At the PET-MAD-S 1.6 (machine-learned potential) level, Sn2PbSi in P-4m2, no. 115 (at the lattice parameters of Sn2GeSi) shows a lowest ω_opt(Γ) (< 0 if imaginary) of -30.11 cm-1. At the MACE-MPA-0 (machine-learned potential) level, TaV3C4 in Pm-3m, no. 221 shows a lowest ω_opt(Γ) (< 0 if imaginary) of 146.1 cm-1. At the DFT-PBE level, 4H-SiC in P63mc, no. 186 (P63mc starting geometry (form 1)) shows a lowest ω_opt(Γ) (< 0 if imaginary) of 190.9 cm-1 and a relative permittivity εr (electronic contribution, averaged over directions) of 7.125. When it is measured, the electronic permittivity is 6.78 (4H, along c). According to DFT-PBEsol, KTaO3 in Pm-3m, no. 221 ((001) biaxial strain, ε = -2%) (remark: doubtful) has a lowest ω_opt(Γ) (< 0 if imaginary) of -143.1 cm-1. According to DFT-PBE, hexagonal CsMgCl3 in P63/mmc (+1.5% uniaxial strain along [0001], other dimensions held) has a lowest ω_opt(Γ) (< 0 if imaginary) of 25.54 cm-1, a relative permittivity εr (electronic contribution, averaged over directions) of 2.603, an orientationally averaged refractive index in the long-wavelength limit of 1.613 and a birefringence n∥ − n⊥ relative to the optic axis of 0.018. At the PET-OMat-S (machine-learned potential) level, PtPd2NiSi2 in P3m1, no. 156 shows a lowest ω_opt(Γ) (< 0 if imaginary) of 92.55 cm-1. According to DFT-PBE, rutile TiO2 ((100) biaxial strain, ε = -3%) (remark: doubtful) has a lowest ω_opt(Γ) (< 0 if imaginary) of 37.09 cm-1. At the PET-OMat-S (machine-learned potential) level, LiCa4GaAs4 in Cm shows a lowest ω_opt(Γ) (< 0 if imaginary) of 78.55 cm-1.